First-principles data

Formula	Space group	Case	measured	Method	Calculated band gap [eV]
beta-arsenic telluride	-	nanosheet, 2 layers	bulk As2Te3 (monoclinic, C2/m): band gap 1.0 eV (0 K)	HSE06+D3	0.72
SrRhNiSb2(100) slab	No. 129	6.7 Å film	-	GGA-PBEsol	0.00
MoRh2Co	I4/mmm	(100) surface, 5.6 Å film	-	LDA	0.00
Ni2Sn2Sb	P21/m	-	-	GGA-PBEsol	0.00
ZrTi5Co4Si6	No. 38	-	-	HSE12s	0.00
IrZn8	I4/mmm	(100) surface, 8.1 Å film	-	HSE	0.00
FeNb2S6	Cm	-	-	GGA-PBEsol	1.11
InGaAl3As3Sb2	C222	-	-	r²SCAN	1.14
gamma-molybdenum monocarbide	-	-	MoC (NaCl type, Fm-3m): band gap 0 eV (a metal, no gap)	HSE	0.00
NiAuSnSb	No. 156	-	-	PBEsol+DMFT	0.00
TiBi2	-	(101) surface slab, about 9 Å thick	-	GGA-PBEsol	0.00
Rb3AuI2(100) slab	No. 139	5.1 Å film	-	GGA-PBEsol	3.33
TaWCo4(10-10) slab	No. 186	4.0 Å film	-	GGA-PBEsol	0.00
K2NH5	No. 8	-	-	LDA	3.55
Ti4NiAl7(001) slab	No. 71	12.0 Å film	-	HSEsol	0.00
Co3Cu2NiAl6	No. 6	-	-	vdW-DF-C09	0.00